- gaseous SeCl(OSiMe3), name: chloro(trimethylsiloxo)selenium: ωB97M-V//ωB97X-D3(BJ) Se 4p contribution to the orbital from which the electron is removed in vertical ionisation 74 %, Cl 3p contribution to the orbital from which the electron is removed in vertical ionisation 14 %, O 2p contribution to the orbital from which the electron is removed in vertical ionisation 10 %, RMS radius of the orbital vacated by vertical ionization 1.6 Å